Calculations on conduction electrons in BaGa$_{2}$Se$_{4}$ in Cccm with r2SCAN + SOC yield a maximum PF/τ at 300 K of 3.3 ×10¹⁰ W/(m K² s), a maximum PF/τ at 600 K of 10 ×10¹⁰ W/(m K² s) and a maximum PF/τ at 900 K of 19 ×10¹⁰ W/(m K² s).

With HSE06 + SOC, we obtain for valence-band holes in C$_{14}$H$_{18}$CdO$_{12}$S$_{2}$ in P$\bar{1}$ (remark: The holes are so heavy that they may hop rather than move in bands, which the calculation assumes) a maximum PF/τ at 300 K of 6.2 ×10¹⁰ W/(m K² s).

Calculations on conduction electrons in Bi$_{2}$Sn$_{3}$Se$_{6}$ in R$\bar{3}$m with r2SCAN + SOC (remark: The undoped crystal's own electrons and holes change the coefficient by 10 μV/K or more up to 10²⁰ per cm³ at 300 K, up to 10²⁰ at 600 K and up to 10²⁰ at 900 K, and the second set's often at heavier doping and lower temperature too. Those values, of which some even have their sign reversed, hang on the overlap, and on giving electrons and holes the same relaxation time. r2SCAN can close a real gap. HSE06 gives these bands a gap of 0.06 eV) yield a maximum PF/τ at 300 K of 7.5 ×10¹⁰ W/(m K² s), a maximum PF/τ at 600 K of 20 ×10¹⁰ W/(m K² s) and a maximum PF/τ at 900 K of 27 ×10¹⁰ W/(m K² s).

With HSE06 + SOC, we obtain for conduction electrons in C$_{4}$H$_{10}$CaN$_{2}$O$_{10}$ in C2/c (remark: The electrons are so heavy that they may hop rather than move in bands, which the calculation assumes) a maximum PF/τ at 300 K of 5.7 ×10¹⁰ W/(m K² s), a maximum PF/τ at 600 K of 6.6 ×10¹⁰ W/(m K² s) and a maximum PF/τ at 900 K of 6.2 ×10¹⁰ W/(m K² s).

With HSE06 + SOC, we obtain for conduction electrons in half-Heusler TiRhSb in F$\bar{4}$3m a maximum PF/τ at 300 K of 29 ×10¹⁰ W/(m K² s), a maximum PF/τ at 600 K of 65 ×10¹⁰ W/(m K² s) and a maximum PF/τ at 900 K of 85 ×10¹⁰ W/(m K² s).

Calculations on electrons in MoTe2 in P-6m2 with HSE06 + SOC yield a maximum PF/τ at 300 K of 21 ×10¹⁰ W/(m K² s), a maximum PF/τ at 600 K of 51 ×10¹⁰ W/(m K² s) and a maximum PF/τ at 900 K of 74 ×10¹⁰ W/(m K² s).

With HSE06 + SOC, we obtain for conduction electrons in WMo$_{2}$Te$_{4}$Se$_{2}$ in P3m1 a maximum PF/τ at 300 K of 5.5 ×10¹⁰ W/(m K² s), a maximum PF/τ at 600 K of 14 ×10¹⁰ W/(m K² s) and a maximum PF/τ at 900 K of 22 ×10¹⁰ W/(m K² s).

Calculations on valence-band holes in YCo$_{3}$O$_{6}$ in C2/m with HSE06 + SOC yield a maximum PF/τ at 300 K of 26 ×10¹⁰ W/(m K² s), a maximum PF/τ at 600 K of 40 ×10¹⁰ W/(m K² s) and a maximum PF/τ at 900 K of 42 ×10¹⁰ W/(m K² s).

With HSE06 + SOC, we obtain for conduction electrons in Sb$_{2}$Te$_{5}$ in C2/m a maximum PF/τ at 600 K of 30 ×10¹⁰ W/(m K² s) and a maximum PF/τ at 900 K of 52 ×10¹⁰ W/(m K² s).

With HSE06 + SOC, we obtain for holes in CaAl12O19 in P63/mmc a maximum PF/τ at 300 K of 4.7 ×10¹⁰ W/(m K² s), a maximum PF/τ at 600 K of 7.0 ×10¹⁰ W/(m K² s) and a maximum PF/τ at 900 K of 7.6 ×10¹⁰ W/(m K² s).

Calculations on conduction electrons in rhombohedral arsenic telluride with HSE06 + SOC yield a maximum PF/τ at 300 K of 17 ×10¹⁰ W/(m K² s).

Calculations on valence-band holes in BaMg$_{2}$Si$_{2}$O$_{7}$ in C2/c with r2SCAN + SOC (remark: The holes are so heavy that they may hop rather than move in bands, which the calculation assumes) yield a maximum PF/τ at 300 K of 4.2 ×10¹⁰ W/(m K² s).